We ran DFT-PBEsol on the (110) surface of Ti5Rh4Pt (space group P4/mmm) (4.1 Å film) and found that its mean density of states in a window of roughly ±0.2 eV centred on E_F is 1.116 states/eV per atom.

When the (100) surface of BaMnFeAs2 (space group I-4m2) (5.9 Å film) is calculated with DFT-r2SCAN (remark: doubtful), the net magnetic moment μ is 1.26 μ_B/atom.

We ran DFT-HSE06 on aluminum incorporated on the mercury sublattice (Al_Hg) (site 4 of 4) in orthorhombic Hg₃Se₂Te (space group No. 25) (1 in 12) (remark: doubtful) and found that its energy of substitution is -0.93 eV.

When tetragonal RhPt₂ (space group No. 141) is calculated with TM (remark: doubtful: it includes the strain energy of another functional's geometry), the E_f is -0.01 eV atom⁻¹.